First-principles data

We ran evGW@r2SCAN on Cd2Si2AsP3 (space group C2) (at the lattice parameters of Cd2Ge2AsP3) and found that its computed minimum direct energy gap is 2.089 eV.
We ran HSE06 on Al4P3N (space group Pm-3m) and found that its volume is 14 Å³/atom.
We ran r2SCAN on MgWRu2 (space group P4/mmm) and found that its ab-plane electron-phonon resistivity at 300 K is 11.71 uOhm cm, its phonon contribution to the c-axis resistivity at 300 K is 39.08 uOhm cm, its dimensionless electron–phonon coupling λel-ph is 0.363 and its electron mean free path at 300 K is 20.10 nm.
We ran r2SCAN+rVV10 on Mo3TiSi2C6 (space group P3m1) (ε_[0001] = -1.5%, uniaxial) and found that its mean density of states in a window of roughly ±0.4 eV centred on EF is 0.420 states/eV per atom.
When CaLu2O4 (space group Cmcm) is calculated with PBEsol, the frequency of the lowest Γ-point optical mode (negative values denote imaginary frequencies) is 34.24 cm⁻¹, the ε∞ (isotropic average) is 4.350, the average lattice thermal conductivity at 300 K is 6.138 W/(m·K), the orientation-averaged phonon thermal conductivity at 300 K for isotopically pure material is 6.152 W/(m·K) and the n∞ (orientational average) is 2.086.
We ran PBEsol on tetragonal Fe2B and found that its frequency of the lowest Γ-point optical mode (negative values denote imaginary frequencies) is 165.5 cm⁻¹.
When Al4GaAsSb4 (space group R3m) is calculated with HSE06, the me* is 0.08 m_0.
We ran r2SCAN on In2KF7 (space group Cmmm) and found that its static k value is 9.
We ran SG4 on ZnGaHf (space group Imma) and found that its E_form is -0.4 eV atom⁻¹.
We ran r2SCAN on Co6AlP4 (space group P-6m2) and found that its mass density is 6.938 g/cm³, its ⟨dNN⟩ is 2.241 Å, its lattice constant a is 6.556 Å, its c is 3.244 Å and its avg. NN distance at the Al site (12 neighbors) is 2.692 Å.
When Al2Ru4NbTi (space group P4/mmm) is calculated with PET-OMAD-S (machine-learned potential), the E_form is -0.7 eV atom⁻¹.
When IrCuK2H6 (space group P-3m1) is calculated with DD-r2SCANH, the computed band gap is 4.5 eV.